With DFT-r2SCAN, we obtain for Hf₂Ni₃ (space group I4/mmm, no. 139) a shortest Hf–Ni bond length of 2.61 Å.
Calculations on Hf6CoAs2 (space group P-62m) with DFT-r2SCAN yield a shortest Hf–Co bond length of 2.53 Å and a shortest Hf–As bond length of 2.85 Å.
With r²SCAN+U, we obtain for Mn₃OF₅ (space group C2/m, no. 12) an E_form of -2.7 eV per atom.
Calculations on YTiAu4 (space group P4/mmm) with DFT-r2SCAN yield a largest sphere-integrated spin magnetic moment of 0.62 Bohr magnetons.
With DFT-r2SCAN, we obtain for Sr₂Pt₂Ge (space group C2/c, no. 15) a platinum 5d occupation number per atom of 9.2, an occupied Pt 5d band center relative to the Fermi level of -3.37 eV, a germanium 4s occupation number per atom of 1.7, an occupied Ge 4s band center relative to the Fermi level of -8.72 eV, a germanium 4p occupation number per atom of 3.3 and an occupied Ge 4p band center relative to the Fermi level of -3.15 eV.
Calculations on LaPTe (space group P2₁/m, no. 11) with r²SCAN+rVV10 yield a Vzz(Te) of 8.21 ×10²¹ V/m² and a ηQ(Te) of 0.34.
Calculations on LuNi₂Be₃ (space group P6/mmm, no. 191) with DFT-r2SCAN yield a bare conduction-electron plasma energy Ep of 5.80 eV, a lowest bare plasma energy over all polarisations of 5.07 eV, a lowest plasmon excitation energy of 17.99 eV, a −ε′/ε″ (633 nm) of 0.45, a solar absorptance of an opaque sample of 33 % and a VLT (10 nm film) of 34 %.
Calculations on TiVO₄ (space group C222₁, no. 20) with r²SCAN+U yield an electron m* (∥ c) of 0.41 m0, an electron effective mass along [100] of 0.46 m0 and an effective mass of electrons along the crystallographic b axis of 35 m0.